{"formula": "L12 ScIn3", "sg": "Pm-3m", "case": "(111) surface, 10.3 Å film", "xc": "PBE", "remark": "doubtful", "density of states within about 0.2 eV of the Fermi level [states/eV per atom]": 0.539}
{"formula": "YAlO3", "sg": "Pnma", "case": "(100) surface, 5.3 Å film", "xc": "revPBE", "ionization energy [eV]": 5.60}
{"formula": "orthorhombic Hg₂Rb", "sg": "Imma", "xc": "PBEsol", "lattice constant a [Å]": 5.306, "lattice constant b [Å]": 8.392, "lattice constant c [Å]": 8.893, "density [g/cm³]": 8.162, "mean distance to the nearest neighbour [Å]": 3.255, "shortest distance between two atoms [Å]": 3.065, "experiment": "density = 8.06 g/cm³ (KHg2 type)"}
{"formula": "galena (lead sulfide)", "case": "neutral S vacancy (VS), supercell of 32 atoms", "xc": "PBEsol", "mean outward shift of the defect site's first shell of neighbours [Å]": -0.066, "largest shift of a host atom [Å]": 0.066}
{"formula": "rock-salt NbC", "sg": "Fm-3m", "case": "(001) surface, 4.4 Å film", "xc": "PET-MAD-S 1.6 (machine-learned potential)", "surface energy [J/m²]": 1.74, "experiment": "NbC (Fm-3m): mean surface energy = 2.35 J/m²"}
{"formula": "orthorhombic PdBa₂O₃ (1 0 0)", "sg": "Immm", "case": "5.8 Å thick", "xc": "PBEsol", "density of states within about 0.2 eV of the Fermi level [states/eV per atom]": 0.343}
{"formula": "orthorhombic Cu₂LiF₅ (0 0 1)", "sg": "Cmcm", "case": "4.9 Å thick", "xc": "PBEsol", "electron affinity [eV]": 7.19}
{"formula": "sphalerite-type cadmium selenide (1 1 0)", "case": "13.1 Å thick", "xc": "PBE", "computed band gap [eV]": 1.12, "experiment": "bulk CdSe (sphalerite, F-43m): band gap = 1.7 eV (300 K, direct)"}
{"formula": "tetragonal Zr₂HfCN₂", "sg": "I4mm", "xc": "SevenNet-0 (machine-learned potential)", "volume [Å³ per atom]": 12.4}
{"formula": "2H-silicon carbide", "sg": "P6₃mc", "case": "neutral antisite C on the Si sublattice (CSi), supercell of 36 atoms", "xc": "r²SCAN", "mean outward shift of the defect site's first shell of neighbours [Å]": -0.193, "largest shift of a host atom [Å]": 0.193}
{"formula": "trigonal Mg₃STe₂ (11-20)", "sg": "P-3m1", "case": "6.0 Å thick", "xc": "PBEsol", "ionization energy [eV]": 4.49}
{"formula": "orthorhombic ordered Hf₀.₇₅Zr₀.₂₅C", "sg": "Cmmm", "case": "neutral C vacancy (VC) (next to 4 Hf and 2 Zr), 32-atom host supercell, chemical potentials taken from the elemental phases", "xc": "PBEsol", "formation energy [eV]": 1.25}